Computed values

compound	system	theory	remark	energy of the transition state less that on the clean surface, both relative to the gas [eV]
dissociation of one (CH3)3CN ligand from adsorbed Mo((CH3)3CN)2(N(CH3)2)2, giving Mo((CH3)3CN)(N(CH3)2)2* and (CH3)3CN*, on Mo(321) at a NH precoverage of 9.0 nm⁻²	lateral cell area: 1.67 nm²	optB88-vdW//rev-vdW-DF2	the same calculation in rev-vdW-DF2 missed its lab check on clean surfaces' barriers; the barrier may be far too high, as the path may not begin at the reactant's lowest pose; the layer rearranges into a higher form than its reference, and a lower one may exist; the search may have missed a lower arrangement of the layer; DFT didn't follow the whole path; the clean surface's value is doubtful	4.58